First-principles data

* α-cristobalite SiO2(101) with 4.9 single silanols per nm², band of the bend of OH bonded to Si (mixed with the Si-O stretch of OH bonded to Si; the higher in wavenumber of 2 such; 2 modes per cell) at the reacting site after the step Hf-O-H* + HfCl4 → Hf-O-HfCl3* + HCl (earlier: HfCl4 binds at O-H and loses Cl as HCl, then H2O replaces the grafted group's Cl with OH, releasing HCl (three times)), 1.6 nm² cell: PBEsol (remark: not checked against measurements; the product may have lower forms) IR band intensity per simulation cell (electric field along the surface normal) 190 km/mol
* amorphous InZnO_x (In/Zn = 1/5), O atom (bonded to 4 Zn; 3.77 Å from the defect) at interstitial H (charge -1; as a hydroxyl; nearest metals Zn at 2.4 Å, Zn at 2.4 Å, In at 2.6 Å, Zn at 2.7 Å and In at 2.9 Å): r2SCAN (remark: not checked against measurements; a learned potential made the glass; it may ionize in a larger cell; metals trap two of the electrons, and in HSE06 such forms are almost never as stable as charge +1; without the cell's charged background, about 0.2 eV higher per unit of positive charge; with the core hole its sign may differ) initial-state chemical shift of the O 1s binding energy from its mean in the defect-free film 0.09 eV, change in the atom's initial-state O 1s binding energy on introducing the defect 0.12 eV
* the reaction NbH3Cp2(g) + 2 SiHCl3(g) + 3/2 H2(g) → NbSi2(s) + 2 CpH(g) + 6 HCl(g): r2SCAN+rVV10//rev-vdW-DF2 (remark: this method missed its lab check, putting depositions too far uphill) electronic energy of reaction 4.52 eV, free energy of reaction, ΔGr, at 200 °C and a partial pressure of 1 bar for each gas 2.11 eV, free energy of reaction, ΔGr, at 300 °C and a partial pressure of 1 bar for each gas 1.60 eV, free energy of reaction, ΔGr, at 400 °C and a partial pressure of 1 bar for each gas 1.10 eV
* formation of Si(CH3)3 and CHF3 from SiH(CH3)3 and CF3 via gas-phase abstraction: transition-state theory with Eckart tunneling on PW6B95-D3(BJ)//ωB97X-D3(BJ) log₁₀ of the rate coefficient in cm³ molecule⁻¹ s⁻¹ at 100 °C in the high-pressure limit -14.7, log₁₀ of the rate coefficient in cm³ molecule⁻¹ s⁻¹ at 200 °C in the high-pressure limit -14.5, log₁₀ of the rate coefficient in cm³ molecule⁻¹ s⁻¹ at 300 °C in the high-pressure limit -14.3, log₁₀ of the rate coefficient in cm³ molecule⁻¹ s⁻¹ at 400 °C in the high-pressure limit -14.1